{"compound": "2H-aluminum nitride", "system": "Si atom occupying an Al lattice site paired with the N vacancy, charge +1, Cs symmetry, atom: the defect's Si, with 3 N as neighbours", "method": "DFT (r2SCAN)", "on-site force constant (stiffest axis, with all other atoms held) [eV/Å²]": 22.5, "on-site force constant (middle axis, with all other atoms held) [eV/Å²]": 22.2, "on-site force constant (softest axis, with all other atoms held) [eV/Å²]": 16.5}
{"compound": "4H-silicon carbide", "space_group": "P63mc, #186", "system": "B atom occupying a Si lattice site paired with a Sc atom occupying a Si lattice site, 4H polytype, charge 0, C1 symmetry, atom: the defect's B, with 4 C as neighbours", "method": "DFT (r2SCAN)", "on-site force constant (stiffest axis, with all other atoms held) [eV/Å²]": 25.0, "on-site force constant (middle axis, with all other atoms held) [eV/Å²]": 20.3, "on-site force constant (softest axis, with all other atoms held) [eV/Å²]": 11.3}